Calculated properties

Formula & Space group & Case & Functional & Calculated band-gap energy [eV] \\
\hline
intermetallic La2PtGa3 & Imm2 & - & DFT-PBEsol & 0.0 \\
sodium gallium vanadium oxide (NaGaVO4) & I-4 & - & DFT (LDA) & 0.0 \\
Al2Ga3N3O3 & Pmm2 & - & DFT-HSE06 & 3.9 \\
NOClF4 & I4cm & at 4.5 GPa & r2SCAN+D3(BJ) & 2.6 \\
CaHfGeO5 & C2/c & - & LAK & 4.7 \\
Ni3CuAl4 & P4/mmm & - & DFT-PBEsol & 0.0 \\
gold indium antimonide (AuInSb) & P4/nmm & - & DFT-HSE06 & 0.0 \\
strontium cadmium copper oxide (SrCdCu4O6) & Pmm2 & +2.4% equibiaxial strain in (001) & WC & 0.0 \\